Computed values

According to vdW-DF2, (3-aminopropyl)triethoxysilane adsorbed on bare W(110) (molecularly adsorbed at 0.67 per nm²) has a shortest N-W bond length between adsorbate and surface of 2.44 Å.